Simulation summary

Formula, Symmetry, Functional, Interband contribution to ε2 at 3 eV, Interband contribution to ε2 at 5 eV
Mn5Si2V, #166, DFT-r2SCAN, 32, 8.8